Computed values

Task: estimate the GGA-PBE result for MgNaKTe2 [Ima2].
Answer: density 3.20 g/cm³ and cohesive energy 2.62 eV/atom

Q: What does r²SCAN give for AuNiMn2Sb2 [R3m]?
A: The density is 8.65 g/cm³, the energy above competing phases is 15 meV/atom, the cohesive energy is 3.56 eV/atom and the states at Fermi level is 0.19 per eV per atom.